First-principles data

1. rock-salt LiCl in Fm-3m, (110) surface, 14.3 Å film: PBE+D3 CBM depth below vacuum 1.6 eV
2. HgTe in P3221, (10-10) surface, 13.7 Å film: DFT-PBE CBM depth below vacuum 4.1 eV [experiment: HgTe (F-43m): electron affinity 5.5 eV]
3. monoclinic SbGaSe₂Te in C2/m, sheet, thickness of 2 layers: PBE+D3(BJ) CBM depth below vacuum 4.7 eV
4. Si-I(111), slab thickness 15.7 Å, H-passivated: DFT-HSE06 CBM depth below vacuum 3.6 eV
5. rhombohedral ordered Cd₀.₅Zn₀.₅S₀.₅Se₀.₅(112̄0) in R3m, 8.0 Å thick: PBE+D3(BJ) CBM depth below vacuum 4.0 eV
6. zinc-blende GaN in F-43m, (110) surface, 15.9 Å film: HSE06@PBE CBM depth below vacuum 3.8 eV [experiment: GaN (P63mc): electron affinity 4.1 eV]
7. Ga3AlS6 in Cm, (010) surface, 7.3 Å film: DFT-HSE06 (remark: doubtful: the cells may differ in a second way, such as a distortion that only some of them made, so their differences needn't come from the stated change) CBM depth below vacuum 3.6 eV
8. rhombohedral ordered Mg₀.₅Zn₀.₅O(112̄0) in R3̄m, 9.0 Å thick: PW91 CBM depth below vacuum 3.4 eV
9. chalcopyrite ZnSnAs₂(110), 8.3 Å thick: DFT-PBEsol CBM depth below vacuum 4.5 eV
10. tetragonal NaCuSe(100) in P4/nmm, 6.0 Å thick: DFT-PBEsol CBM depth below vacuum 3.2 eV
11. PbSiC2 in P3m1, (11-20) surface, 3.4 Å film: DFT-PBE CBM depth below vacuum 4.1 eV
12. monoclinic HfPt₃S₃Se₅ in Pm, sheet, 1L: r²SCAN+D3(BJ) (remark: doubtful) CBM depth below vacuum 4.8 eV